First-principles data

## (101)-oriented α-cristobalite SiO2 with a single-silanol surface concentration of 4.9 × 10¹⁴ cm⁻², surface O atom (bonded to H and Si, and to Hf of the adsorbate; level with the adsorbate-free surface's top heavy atom) beside the adsorbed product of the step O-Hf(NEt2)3* + NH3 → O-Hf(NH2)(NEt2)2* + HNEt2 (earlier: Hf(NEt2)4 binds at O-H and loses NEt2 as HNEt2), adsorbed at an areal density of 0.61/nm²
r2SCAN+rVV10 results
remark: the product may have lower forms
d_O-H: 0.97 angstrom
d_O-Si: 1.65 angstrom
O–Hf(ads) bond length: 2.51 angstrom